r2SCAN+rVV10 run on clean Ru(0001), reaction [C4H9Si]H* + Ru(EtCp)2 → [C4H9Si]Ru(EtCp)* + EtCpH (Ru(EtCp)2 = bis(ethylcyclopentadienyl)ruthenium) at a full inhibitor layer of butylsilane (bound by SiH3(nBu) → SiC4H10* + H2; 6.3 per nm²), supercell area of 1.57 nm² (remark: not checked against measurements; from a constrained structure, not a true saddle; the reference layer relaxed to a lower form) finished: transition-state energy (relative to the separated reactants) = 10.30 eV, activation barrier (from the adsorbed state) = 10.99 eV
r2SCAN+rVV10 run on clean Cu(111), reaction Hf(NMe2)4 → C8H23HfN4* + H* (by C-H scission; Hf(NMe2)4 = tetrakis(dimethylamido)hafnium) at a full inhibitor layer of butanoic acid (bound by nPrCOOH → C4H7O2* + ½ H2; 6.1 per nm²), less one molecule per cell,, supercell area of 1.48 nm² (remark: not checked against measurements; an unconfirmed saddle; the inhibitors move aside, over an unknown barrier) finished: transition-state energy (relative to the separated reactants) = 1.65 eV, activation barrier (from the adsorbed state) = 2.27 eV
rev-vdW-DF2//r2SCAN+rVV10 run on clean W(110), reaction C3H7O* + H2 → iPrOH + H* at a full inhibitor layer of isopropanol (bound by iPrOH → C3H7O* + ½ H2; 4.0 per nm²), supercell area of 1.48 nm² (remark: r2SCAN+rVV10 missed its lab check on layers' densities and losses; a barrierless path may exist; a higher saddle may lie on the way) finished: transition-state energy (relative to the separated reactants) = 0.40 eV, largest barrier from a minimum on the path itself = 1.63 eV
optB88-vdW//r2SCAN+rVV10 run on bare TiN(100), reaction RuO4 → RuO3* + O* at a full inhibitor layer of 2,2,6,6-tetramethyl-3,5-heptanedione (enol) (bound by Hthd → C11H19O2* + ½ H2; 1.7 per nm²), less one molecule per cell,, 1.78 nm² cell (remark: not checked against measurements; from a constrained structure, not a true saddle; its electronic state is in doubt; other bonds change too) finished: transition-state energy (relative to the separated reactants) = -6.64 eV, shift of the transition-state energy by the inhibitor (inhibited less uninhibited surface, each at its best site) = -0.58 eV